DD-PBE0 on HSE06 geometries predicts that a Cr–Sn defect pair (Cr_i–Sn_Si) in c-Si (charge +1, spin 5/2, about C2v symmetry, nucleus: Si with 4 Si at 2.34 to 2.36 Å, 4.54 Å from the atom with the most spin, mean of 4 alike) (remark: the isotropic part lacks core polarization) has a ²⁹Si a_iso of -3.05 MHz and a b(²⁹Si) (A∥ = a + 2b) of -0.22 MHz.
hybrid DFT (HSE06) gives a P–P defect pair (P_Si–P_Si) in HfSiO4 in I41/amd, #141 (charge -1, spin 1/2, about C1 symmetry, nucleus: Si with 4 O at 1.61 to 1.63 Å, 5.48 Å from the atom with the most spin) (remark: this charge is never the stable one; the isotropic part lacks core polarization) a ²⁹Si a_iso of -2.23 MHz and a b(²⁹Si) (A∥ = a + 2b) of -0.22 MHz.
r2SCAN on HSE06 geometries predicts that a Si–Mg defect pair (Si_C–Mg_Si) in 4H-SiC in P63mc, #186 (4H polytype, charge +1, spin 1/2, on the hexagonal site of Si and the quasi-cubic site of C, about Cs symmetry, nucleus: Si with 3 C at 1.87 to 1.90 Å and 1 Si at 2.30 Å, 2.3 Å from the atom with the most spin) (remark: this charge is never the stable one; the isotropic part lacks core polarization) has a ²⁹Si a_iso of 10.4 MHz and a b(²⁹Si) (A∥ = a + 2b) of 0.55 MHz.
hybrid DFT (HSE06) gives an Ag atom occupying a Si lattice site in zinc-blende SiGe in F-43m, #216 (an ordered alloy, charge +1, spin 1, about Cs symmetry, nucleus: Si with 4 Ge at 2.40 Å, 10.05 Å from the atom with the most spin, mean of 2 alike) (remark: the isotropic part lacks core polarization) a ²⁹Si a_iso of -3.40 MHz and a b(²⁹Si) (A∥ = a + 2b) of -1.17 MHz.